[HSE06 hybrid DFT] Mg3La3Au2In in P-62m: density of states within about 0.2 eV of the Fermi level = 0.650 states/eV per atom
[TASK] bridgmanite (magnesium metasilicate), Bi_Mg defect, site fraction 1/8: net spin moment of the cell = 0.996 μB, largest spin moment on one atom = 0.534 μB
[HSE06 hybrid DFT] MgPbF6 in R-3: calculated band gap = 5.59 eV
[DFT-LDA] WC-type niobium nitride, Zn_Nb defect, 12.5% Zn doping: density of states within about 0.4 eV of the Fermi level = 0.413 states/eV per atom